DFT results

PBE0-D3(BJ) predicts that the gas-phase reaction AlF → Al + F has a Al-F distance to the leaving ligand in the reactant of 1.666 Å, a total Wiberg-Mayer bond order to the leaving ligand of 0.71, a relaxed force constant of the bond that breaks of 398 N/m, a Bader charge on the leaving ligand in the reactant of -0.92 e and an electronic dissociation energy to unrelaxed fragments of 652 kJ/mol.